Computed values

We ran mTASK on Cs₂Te₅ [No. 12] (remark: doubtful) and found that its hole mass (harmonic mean over directions) is 0.536 m_e.
When Sr2YScPt4Zn2 [C222] is calculated with PBEsol, the density of states within about 0.2 eV of the Fermi level is 0.477 states/eV per atom.
When CaCd₂As₂ [No. 164] is calculated with GW (G0W0 from r2SCAN), the calculated band gap is 0.98 eV.
When MgYAuGa [No. 216] (uniaxial strain ∥ [110]: +2%, transverse dimensions constant) is calculated with HSE06 (remark: doubtful), the density of states within about 0.2 eV of the Fermi level is 0.309 states/eV per atom.
We ran r2SCAN on PtNi₅ [No. 187] ((0001) in-plane biaxial strain of -0.75%) (remark: doubtful: the run may have ended in a false, metastable or unconverged electronic or spin state) and found that its lowest optical phonon at the zone centre (negative if imaginary) is -309.0 cm⁻¹.
We ran r2SCAN on GaB₄P₅ [No. 160] and found that its lowest optical phonon at the zone centre (negative if imaginary) is 93.60 cm⁻¹.
We ran HSE06 on Na₂CuNbS₄ [No. 121] and found that its calculated smallest direct gap is 2.477 eV.
We ran PBEsol on MgZn5S2Se4 [Cm] (-1% uniaxial strain along [001]) and found that its static permittivity is 9.2.
When Cs₂RbSbF₆ [No. 146] is calculated with PET-MAD-S 1.6 (machine-learned potential), the energy of formation is -2.83 eV/atom.
We ran r2SCAN on SrLi₂SiTe₄ [No. 121] ((001) in-plane biaxial strain of +1.6%) and found that its lowest optical phonon at the zone centre (negative if imaginary) is 52.95 cm⁻¹.
We ran r2SCAN+rVV10 on Cd₂MnI₅Cl [No. 8] (ε_[100] = +1.5%, uniaxial) and found that its volume is 33.9 Å³/atom.
When Ca₄MgCdPd₄ [No. 12] is calculated with optB86b-vdW, the density of states within about 0.4 eV of the Fermi level is 0.431 states/eV per atom.